DFT results

| Crystal | System | Theory | Remark | Core-level O 1s binding-energy shift (relative to its element's mean in the defect-free film) [eV] |
|---|---|---|---|---|
| InGaZnO4 (amorphous, low density, 5.53 g/cm³) | O atom (neighbours Zn at 1.91 Å (which has 4 O), Zn at 2.04 Å (4 O), In at 2.18 Å (6 O), In at 2.25 Å (5 O)), undefected host, quenched structure no. 1 | HSE06 ΔSCF on r²SCAN geometries | not checked against measurements; a learned potential made the glass | -0.35 |